DFT results

- KLiTa2O6 (R3), biaxially strained by +0.75% in the (0001) plane: DFT-r2SCAN atomic volume 12.5 Å^3/atom
- In2GaNAs2 (Imm2): DFT (LDA) atomic volume 21.1 Å^3/atom